Sr5Ge2N6(1 1 0) surface in C2/c (N-terminated, with Sr, GeN, Sr, N and Sr beneath) was studied in DFT-r2SCAN, where its empty surface states below conduction bottom equals 0.66 eV and its tensile surface stress averaged over directions equals -0.3 N/m.